Calculated properties

Formula & Symmetry & System & Method & Result \\
\hline
HfCo$_2$Al & P4/mmm & - & MACE-MPA-0 (machine-learned potential) & ΔH$_f$ -0.51 eV atom⁻¹ \\
LaCrC$_2$ & Amm2 & at p = 8 GPa & DFT-LDA & N(E) within ~0.2 eV of E$_F$ 0.579 states/eV per atom; mean carrier speed at the Fermi energy 1.739 10⁵ m/s; DOS spin polarization near E$_F$ -3.73 %; highest spin moment of any atom 0.886 Bohr magnetons; magnetocrystalline anisotropy energy E$_{MCA}$ (positive favors an easy axis) -0.023 meV atom⁻¹; magnetocrystalline anisotropy energy density (positive for an easy axis) -0.279 MJ/m³ \\